r2SCAN+rVV10 gives Bi2MgSe4 [R-3m] a VB1–VB2 splitting of 0.77 eV.
r2SCAN+rVV10 predicts that C6H6Br2 [P3221] has a VB1–VB2 splitting of 0.00 eV.
DFT (r2SCAN) gives Li6MoN4 [P42/nmc] a VB1–VB2 splitting of 0.24 eV.
r2SCAN+rVV10 gives C10H8CdClN3O2 [P-1] a VB1–VB2 splitting of 0.29 eV.
DFT (r2SCAN) gives wurtzite beryllium sulfide a VB1–VB2 splitting of 0.00 eV.
DFT (r2SCAN) gives ZrAsO4 [Cm] a VB1–VB2 splitting of 0.06 eV.
DFT (r2SCAN) predicts that Ti2RhIrSb2 [Pm] has a VB1–VB2 splitting of 0.00 eV.
DFT (r2SCAN) predicts that Rb2KPb2F7 [C2/m] has a VB1–VB2 splitting of 0.42 eV.